| formula | space group | case | theory | remark | result |
|---|---|---|---|---|---|
| Ti3NbRu3Co | No. 38 | Al at the Co position (Al_{Co}), 1 in 4 | N12 | - | density of states within about 0.4 eV of the Fermi level 0.708 states/eV per atom; spin polarisation near the Fermi level 4.83 %; net spin moment of the cell 4.354 μB; largest spin moment on one atom 1.181 μB |
| Mg3ZnCd2S3Se3 | Cm | - | PET-OMAD-S (machine-learned potential) | - | formation energy -0.98 eV/atom |
| Ga4Al2N5P | Cm | neutral Ga vacancy (site 1 of 4), 36-atom cell, from the pure elements | DFT-HSE06 | doubtful: it includes the strain energy of another functional's geometry | formation energy 6.27 eV |
| Ti3Ir2Ge3 (10-10) surface | No. 189 | 18.3 Å film | SOGGA | - | work function 4.62 eV |